First-principles data

Calculations on an Au substitutional on Si in 3C-silicon carbide in F$\bar{4}$3m (3C polytype, charge +2, spin 1/2, about C3v symmetry, nucleus: Si with 4 C at 1.88 to 1.89 Å, 3.43 Å from the atom with the most spin, mean of 3 alike) with r2SCAN on HSE06 geometries (remark: the isotropic part lacks core polarization) yield an A$_{iso}$(²⁹Si) of 2.88 MHz and an A$_{dip}$(²⁹Si) (A∥ = A$_{iso}$ + 2A_dip) of -0.25 MHz.
Calculations on a defect pair of a substitutional Te impurity and a substitutional Sn impurity in diamond cubic silicon in Fd$\bar{3}$m (charge +1, spin 1/2, about C3v symmetry, nucleus: Si with 4 Si at 2.35 to 2.36 Å, 5.74 Å from the atom with the most spin, mean of 3 alike) with PBEsol on HSE06 geometries (remark: probably depends on the cell's size; the isotropic part lacks core polarization) yield an A$_{iso}$(²⁹Si) of -19.1 MHz and an A$_{dip}$(²⁹Si) (A∥ = A$_{iso}$ + 2A_dip) of -0.23 MHz.